DFT results

PET-MAD-S 1.6 (machine-learned potential) gives TaZrN2 (P-6) a wavenumber of the lowest-lying optical phonon at the Brillouin zone centre (negative if imaginary) of 147.6 cm⁻¹. PET-OMAD-S (machine-learned potential) gives Bi1 N4 Sc3 (No. 12) a wavenumber of the lowest-lying optical phonon at the Brillouin zone centre (negative if imaginary) of 87.63 cm⁻¹. SevenNet-0 (machine-learned potential) predicts that Br1 F6 K2 Te1 (No. 225) has a wavenumber of the lowest-lying optical phonon at the Brillouin zone centre (negative if imaginary) of -101.9 cm⁻¹. rVV10 predicts that Mo1 S1 Te3 W1 (No. 156) (uniaxially strained by +1.2% along [1-100]) has a wavenumber of the lowest-lying optical phonon at the Brillouin zone centre (negative if imaginary) of 23.02 cm⁻¹. PET-OMat-S (machine-learned potential) predicts that cubic TiO2 (No. 225) has a wavenumber of the lowest-lying optical phonon at the Brillouin zone centre (negative if imaginary) of -50.35 cm⁻¹. DFT-PBEsol predicts that In3 Lu1 (No. 221) has a wavenumber of the lowest-lying optical phonon at the Brillouin zone centre (negative if imaginary) of 89.53 cm⁻¹. DFT-PBE gives Ag1 Cu1 S1 (No. 63) ((001) in-plane biaxial strain of +3%, no out-of-plane cell relaxation) a wavenumber of the lowest-lying optical phonon at the Brillouin zone centre (negative if imaginary) of 41.81 cm⁻¹. DFT-PBE gives C11b Cr2Al (uniaxially strained by -1% along [110]) a wavenumber of the lowest-lying optical phonon at the Brillouin zone centre (negative if imaginary) of 212.8 cm⁻¹. DFT (LDA) predicts that CuAlTe2 (P3m1) (at 2 GPa) has a wavenumber of the lowest-lying optical phonon at the Brillouin zone centre (negative if imaginary) of 25.40 cm⁻¹. DFT-PBEsol predicts that tetrataenite (NiFe) (under 6 GPa) has a wavenumber of the lowest-lying optical phonon at the Brillouin zone centre (negative if imaginary) of 221.5 cm⁻¹. optB88-vdW gives S4 Sn1 Ti1 (No. 164) a wavenumber of the lowest-lying optical phonon at the Brillouin zone centre (negative if imaginary) of 19.25 cm⁻¹. DFT-PBE gives Al2PSb (P3m1) (on the lattice of Al2AsSb) a wavenumber of the lowest-lying optical phonon at the Brillouin zone centre (negative if imaginary) of 73.08 cm⁻¹. PET-OMAD-S (machine-learned potential) gives Ga1 N5 Sc2 Y2 (No. 12) a wavenumber of the lowest-lying optical phonon at the Brillouin zone centre (negative if imaginary) of -85.47 cm⁻¹. SevenNet-0+D3(BJ) (machine-learned potential) gives Ga3 In1 Se2 Te2 (No. 156) (biaxial ε_∥ = -2.4%, (0001) plane) a wavenumber of the lowest-lying optical phonon at the Brillouin zone centre (negative if imaginary) of 14.77 cm⁻¹. DFT-PBEsol gives KLaNBr (R3m) a wavenumber of the lowest-lying optical phonon at the Brillouin zone centre (negative if imaginary) of 71.14 cm⁻¹, an ε_∞ (isotropic average) of 4.919, a mean long-wavelength refractive index of 2.218 and a birefringence Δn (n_e − n_o) of -0.320. DFT-PBEsol gives N4 Si2 Zr1 (No. 160) (biaxial ε_∥ = +1.2%, (0001) plane) a wavenumber of the lowest-lying optical phonon at the Brillouin zone centre (negative if imaginary) of 122.6 cm⁻¹, an ε_∞ (isotropic average) of 7.873, a mean long-wavelength refractive index of 2.806 and a birefringence Δn (n_e − n_o) of 0.239. DFT-PBEsol gives CuPt-ordered InGaAs2 a wavenumber of the lowest-lying optical phonon at the Brillouin zone centre (negative if imaginary) of 47.09 cm⁻¹. DFT-PBEsol gives Al1 Hf1 Pd1 (No. 216) a wavenumber of the lowest-lying optical phonon at the Brillouin zone centre (negative if imaginary) of 169.2 cm⁻¹. PET-OMat-S (machine-learned potential) gives C8 Ge1 Si7 (No. 156) a wavenumber of the lowest-lying optical phonon at the Brillouin zone centre (negative if imaginary) of 95.34 cm⁻¹. PET-MAD-S 1.6+D3(BJ) (machine-learned potential) predicts that Ga4 S2 Se1 Te1 (No. 156) (biaxial ε_∥ = -1%, (0001) plane) has a wavenumber of the lowest-lying optical phonon at the Brillouin zone centre (negative if imaginary) of 20.70 cm⁻¹. DFT-PBE gives C1 O6 Ti2 (No. 21) a wavenumber of the lowest-lying optical phonon at the Brillouin zone centre (negative if imaginary) of -71.22 cm⁻¹ and an ε_∞ (isotropic average) of 3.764. PBE+D3(BJ) gives ZrTiS4 (P-3m1) a wavenumber of the lowest-lying optical phonon at the Brillouin zone centre (negative if imaginary) of 39.45 cm⁻¹. DFT-PBE predicts that Re (No. 194) has a wavenumber of the lowest-lying optical phonon at the Brillouin zone centre (negative if imaginary) of 83.61 cm⁻¹. PBE+D3(BJ) predicts that rhombohedral Sb (No. 166) (under 4.5 GPa) has a wavenumber of the lowest-lying optical phonon at the Brillouin zone centre (negative if imaginary) of 79.81 cm⁻¹.